Simulation summary

Crystal, Case, Method, Remark, Result
"Si(100)-(2×1), with one H on each dimer atom", "etch step Cl2(g) → Cl (on a further Si) + Cl (on the site's own Si and its neighbour Si), with the surface's Si-Si parted (the first reaction of Cl2 near the Si-H end group's bond of (*Si)2(*SiH)SiH), 1.18 nm² cell", rev-vdW-DF2//r2SCAN+rVV10, not checked against measurements, E_ads before reaction (negative = bound) -0.29 eV; reaction energy from the separated reactants to the product -1.53 eV
amorphous SiO2 with 4.1 OH per nm², "reaction O-H* + SiHCl3 → O-SiCl3* + H2 (first ligand exchange), 1.45 nm² cell", HSE06-D3(BJ)//r2SCAN+rVV10, not checked against measurements; one patch of a glass that a learned potential made, "adsorption energy E_ads of the reactant (negative = exothermic) -0.78 eV; reaction energy from separated reactants to separated products -1.07 eV; energy of reaction ΔE_r at the most favourable site studied (reactants and products both separated) -1.39 eV; net energy change for adsorption plus surface reaction, starting from separated reactants and excluding product desorption -1.13 eV; energy of desorption of the volatile reaction product 0.06 eV"